Crystal & Space group & Case & Method & Result \\
\hline
Al8SbAs7 & F-43m & K on Al's site, an ordered alloy, on the 16e site with 4 As neighbours at a mean 2.48 Å & hybrid DFT (HSE06) & distance from the K atom to its nearest neighbour, As (charge 0) 2.90 Å; displacement of the K atom from the lattice site (charge 0) 0.90 Å; distance from the K atom to its nearest neighbour, As (charge -1) 2.84 Å; displacement of the K atom from the lattice site (charge -1) 0.63 Å; distance from the K atom to its nearest neighbour, As (charge -2) 2.93 Å; displacement of the K atom from the lattice site (charge -2) 0.69 Å \\
c-boron monoarsenide & - & point defect K$_\text{B}$ & DD-RSH-CAM & distance from the K atom to its nearest neighbour, As (charge +2) 2.56 Å; displacement of the K atom from the lattice site (charge +2) 0.91 Å; distance from the K atom to its nearest neighbour, As (charge +1) 2.44 Å; displacement of the K atom from the lattice site (charge +1) 1.00 Å; distance from the K atom to its nearest neighbour, As (charge 0) 2.44 Å; displacement of the K atom from the lattice site (charge 0) 1.03 Å \\